Computed values

According to r2SCAN ΔSCF on r2SCAN+rVV10 geometries, a surface Ir atom (bonded to H and 9 Ir; 1.2 Å below the adsorbate-free surface's top heavy atom) beside reacted B2H6 (split into B2H4 (on Ir and O) and 2 × H (on Ir)) on Ir(111) surface with a 1/4 ML (2×2) oxygen overlayer in fcc hollow sites (surface coverage 0.98 nm⁻²) (remark: its lab check passed, but had no case like this; other products may be lower) has a binding energy of the Ir 4f7/2 photoemission line (zero at the Fermi level, calibrated using one measured line) of 60.41 eV, a ΔE_B(Ir 4f7/2) relative to the substrate line of -0.40 eV, an Ir 4f7/2 initial-state shift vs. the substrate line of -0.57 eV and a core-hole screening contribution to the Ir 4f7/2 BE shift relative to the substrate signal of 0.17 eV.